## SiBrI$_3$(ads) → SiI$_3$(ads) + Br(ads) on HfSi(210)
non-spin-polarized r2SCAN+rVV10//rev-vdW-DF2 in VASP results
remark: the same calculation in rev-vdW-DF2 missed its lab check; these minima needn't be the lowest
forward barrier from the local minimum just before the transition state: -0.002 eV
reverse barrier from the local minimum just after the transition state: 0.264 eV

## CH$_3$C(CH$_3$)NCHCHN(ads) → CH$_3$C(CH$_2$)NCHCHN(ads) + H(ads) on NiAl(100)
non-spin-polarized r2SCAN+rVV10//rev-vdW-DF2 in VASP results
remark: the same calculation in rev-vdW-DF2 missed its lab check; these minima needn't be the lowest
forward barrier from the local minimum just before the transition state: 0.665 eV
reverse barrier from the local minimum just after the transition state: 0.505 eV

## the reaction CHCHCCHCHCHCC* → CHCCHCHCHCC* + CH* on Rh(100)
non-spin-polarized r2SCAN+rVV10//rev-vdW-DF2 in VASP results
remark: the same calculation in rev-vdW-DF2 missed its lab check; these minima needn't be the lowest
forward barrier from the local minimum just before the transition state: 0.892 eV
reverse barrier from the local minimum just after the transition state: 1.188 eV